DFT results

When a defect pair of N at an interstitial site and Ta incorporated on the Hf sublattice in baddeleyite-type hafnium oxide (charge -3, spin 1/2, about C1 symmetry, nucleus: Hf with 7 O at 2.04 to 2.65 Å and 1 N at 2.14 Å, 3.02 Å from the atom with the most spin) is calculated with PBEsol on HSE06 geometries, the Voronoi atomic spin population ρ is 0.058 electrons.
When a defect pair of B incorporated on the Si sublattice and B incorporated on the C sublattice in 3C-silicon carbide (3C polytype, charge +1, spin 1/2, about Cs symmetry, nucleus: C with 4 Si at 1.88 to 1.89 Å, 6.16 Å from the atom with the most spin, mean of 2 alike) is calculated with r2SCAN on HSE06 geometries (remark: probably depends on the cell's size), the Voronoi atomic spin population ρ is 0.022 electrons.